Pb4CdSeTe4 in I4/mmm by SevenNet-l3i5 (machine-learned potential) → formation energy -0.41 eV/atom
CaZn in Pm-3m by DFT (PBEsol) → lattice parameter a 3.613 Å, calculated density 3.714 g/cm3, mean nearest-neighbor separation 3.129 Å [experimental value: CaZn (CrB type, Cmcm): density 3.23 g/cm³ (X-ray density, X-ray diffraction)]
In3AlGa2P3Sb3 in P31m, in the unit cell of In3AlGa2As3Sb3 by PET-MAD-S 1.6 (machine-learned potential) → elastic stiffness coefficient c44 22.34 GPa, VRH Poisson's ratio 0.241, longitudinal wave speed cL in a polycrystal 4.200 km/s, polycrystalline shear wave velocity 2.455 km/s, ΘD (elastic) 264.5 K
MoRuCo in P63/mmc by vdW-DF2 → electronic density of states near the Fermi level (within about 0.2 eV) 0.834 states/eV per atom
Ti3Te4 in R-3 by DFT (PBEsol) → elastic stiffness coefficient c44 9.85 GPa, VRH Poisson's ratio 0.365, longitudinal wave speed cL in a polycrystal 2.814 km/s, polycrystalline shear wave velocity 1.297 km/s, ΘD (elastic) 145.0 K
Ga3AlN3P in R3m, -0.5% (0001) biaxial strain by HSE06 hybrid DFT → ε⊥ (normal to the (0001) plane) 0.229 %
BaLu2O4 in Fd-3m by MACE-MPA-0 (machine-learned potential) → longitudinal wave speed cL in a polycrystal 4.383 km/s, polycrystalline shear wave velocity 2.061 km/s, ΘD (elastic) 269.6 K
In7PBi4Sb2 in R3m by SevenNet-l3i5 (machine-learned potential) → shear modulus (VRH average) 10.84 GPa, Young's modulus E in the Hill approximation 29.76 GPa, elastic stiffness coefficient c11 52.74 GPa, elastic stiffness coefficient c12 32.54 GPa, elastic stiffness coefficient c13 29.85 GPa, elastic stiffness coefficient c33 61.88 GPa
Mg4Hg2S5Se in P3m1 by DFT (PBEsol) → cell volume per atom 24.0 Å^3/atom
Zr4C3P in R-3m by HSE06 hybrid DFT → electronic density of states near the Fermi level (within about 0.2 eV) 0.128 states/eV per atom, shear modulus (VRH average) 152.3 GPa, Young's modulus E in the Hill approximation 367.3 GPa, elastic stiffness coefficient c11 401.9 GPa, elastic stiffness coefficient c12 108.3 GPa, elastic stiffness coefficient c13 115.2 GPa
chalcopyrite CuInS2 in I-42d by r2SCAN meta-GGA → E_onset (α = 10 μm⁻¹) 1.960 eV, power reflection coefficient at 589 nm 29.23 %, index of refraction at 589 nm 3.176, imaginary part of the refractive index at 589 nm 0.715, index of refraction at 193 nm 2.301, imaginary part of the refractive index at 193 nm 1.778 [experimental value: refractive index 2.6 (chalcopyrite)]
Rb2PdH6 in Fm-3m, +1% biaxial strain in the (001) plane, other dimensions held by vdW-DF-C09 (remark: doubtful) → mh* (harmonic average over directions) 4.619 m_0
Cu2ZnGeTe4 in Aem2 by BLYP → electronic density of states near the Fermi level (within about 0.4 eV) 0.160 states/eV per atom
PbH3Br in Cmc21 by DFT-LDA → calculated energy band gap 2.41 eV
Re2Sn3Te10 in P-3m1 by rev-vdW-DF2 → electronic density of states near the Fermi level (within about 0.4 eV) 0.815 states/eV per atom
VCl3, nanosheet by r2SCAN meta-GGA → lattice parameter a 6.045 Å, mean nearest-neighbor separation 2.385 Å, vertical distance between the top and bottom atoms 2.695 Å